First-principles data

With HSE06 on r2SCAN geometries, we obtain for an O vacancy holding one H (charge 0; as H on metal; the missing O was bonded to 2 In and 1 Ga; nearest metals Ga at 1.8 Å, In at 2.2 Å, In at 2.4 Å, Ga at 3.3 Å and Zn at 3.3 Å) in InGaZnO4 in a low-density amorphous state at 4.75 g/cm³ (remark: not checked against measurements; a learned potential made the glass; it may ionize in a larger cell; this form is never the stable one in HSE06) a standard deviation of the whole ESR pattern from In, Ga and H hyperfine splittings of 132.7 mT, a standard deviation of the whole ESR pattern from In, Ga and H hyperfine splittings (without the nucleus that adds most) of 95.4 mT and a participation ratio of the spin (as a share of a cell of about 170 atoms) of 0.039. Calculations on an O vacancy (charge +1; the missing O was bonded to 1 In and 2 Ga; nearest metals Ga at 1.8 Å, Ga at 2.0 Å, In at 2.1 Å, Ga at 3.6 Å and Ga at 3.6 Å) in a-In-Ga-O (cation ratio In:Ga = 1:5) with LAK on r2SCAN geometries (remark: not checked against measurements; a learned potential made the glass; this form is never the stable one in HSE06) yield a standard deviation of the whole ESR pattern from In, Ga and H hyperfine splittings of 86.3 mT, a standard deviation of the whole ESR pattern from In, Ga and H hyperfine splittings (without the nucleus that adds most) of 44.0 mT and a participation ratio of the spin (as a share of a cell of about 180 atoms) of 0.041. Calculations on an O vacancy holding two H (charge +1; as two H on metals; the missing O was bonded to 1 In and 3 Zn; nearest metals Zn at 1.9 Å, Zn at 2.1 Å, Zn at 2.2 Å, In at 2.4 Å and Zn at 3.0 Å) in amorphous In-Zn oxide (In:Zn = 1:3) with HSE06 on r2SCAN geometries (remark: not checked against measurements; a learned potential made the glass; the structure isn't a minimum in HSE06; this form is never the stable one in HSE06) yield a standard deviation of the whole ESR pattern from In, Ga and H hyperfine splittings of 12.8 mT, a standard deviation of the whole ESR pattern from In, Ga and H hyperfine splittings (without the nucleus that adds most) of 6.1 mT and a participation ratio of the spin (as a share of a cell of about 150 atoms) of 0.075. Calculations on an O vacancy holding two H (charge +1; as two H on metals; the missing O was bonded to 4 Zn; nearest metals Zn at 1.8 Å, Zn at 2.1 Å, Zn at 2.5 Å, Zn at 2.8 Å and Ga at 3.4 Å) in non-crystalline In–Ga–Zn oxide with [In]:[Ga]:[Zn] = 1:3:6 with HSE06 on r2SCAN geometries (remark: not checked against measurements; a learned potential made the glass; the structure isn't a minimum in HSE06; this form is never the stable one in HSE06) yield a standard deviation of the whole ESR pattern from In, Ga and H hyperfine splittings of 13.2 mT, a standard deviation of the whole ESR pattern from In, Ga and H hyperfine splittings (without the nucleus that adds most) of 8.6 mT and a participation ratio of the spin (as a share of a cell of about 150 atoms) of 0.042. With LAK on r2SCAN geometries, we obtain for an O vacancy (charge +1; the missing O was bonded to 2 Ga and 1 Zn; nearest metals Ga at 1.8 Å, Ga at 2.0 Å, Zn at 2.6 Å, Zn at 3.0 Å and Zn at 3.4 Å) in amorphous Ga-Zn oxide (Ga:Zn = 1:5) (remark: not checked against measurements; a learned potential made the glass; this form is never the stable one in HSE06) a standard deviation of the whole ESR pattern from In, Ga and H hyperfine splittings of 38.5 mT, a standard deviation of the whole ESR pattern from In, Ga and H hyperfine splittings (without the nucleus that adds most) of 21.6 mT and a participation ratio of the spin (as a share of a cell of about 150 atoms) of 0.069. With r2SCAN, we obtain for an O vacancy (charge +1) in a-Ga-Zn-O (cation ratio Ga:Zn = 5:1) (remark: not checked against measurements; a learned potential made the glass; such forms are almost never the stable ones; some sites may ionize in a larger cell; some sites aren't minima in HSE06) a standard deviation of the whole ESR pattern from In, Ga and H hyperfine splittings (mean over 29 sites) of 96.5 mT, a standard deviation of the whole ESR pattern from In, Ga and H hyperfine splittings (lowest of 29 sites) of 41.3 mT, a standard deviation of the whole ESR pattern from In, Ga and H hyperfine splittings (highest of 29 sites) of 170.4 mT and a scatter (1σ) of the standard deviation of the whole ESR pattern from In, Ga and H hyperfine splittings (over 29 sites) of 35.8 mT. Calculations on an O vacancy (charge +1; the missing O was bonded to 3 In and 1 Zn; nearest metals In at 2.0 Å, Zn at 2.1 Å, In at 2.3 Å, In at 2.3 Å and In at 3.7 Å) in non-crystalline In–Ga–Zn oxide with [In]:[Ga]:[Zn] = 2:1:1 with r2SCAN (remark: not checked against measurements; a learned potential made the glass; it may ionize in a larger cell; this form is never the stable one in HSE06) yield a standard deviation of the whole ESR pattern from In, Ga and H hyperfine splittings of 158.8 mT, a standard deviation of the whole ESR pattern from In, Ga and H hyperfine splittings (without the nucleus that adds most) of 86.7 mT and a participation ratio of the spin (as a share of a cell of about 170 atoms) of 0.130. With HSE06 on r2SCAN geometries, we obtain for an O vacancy (charge +1; the missing O was bonded to 2 In and 1 Ga; nearest metals In at 2.0 Å, In at 3.0 Å, Ga at 3.1 Å, Ga at 3.2 Å and Ga at 3.3 Å) in amorphous In-Ga oxide (In:Ga = 1:1) (remark: not checked against measurements; a learned potential made the glass; this form is never the stable one in HSE06) a standard deviation of the whole ESR pattern from In, Ga and H hyperfine splittings of 787.4 mT, a standard deviation of the whole ESR pattern from In, Ga and H hyperfine splittings (without the nucleus that adds most) of 16.3 mT and a participation ratio of the spin (as a share of a cell of about 180 atoms) of 0.017.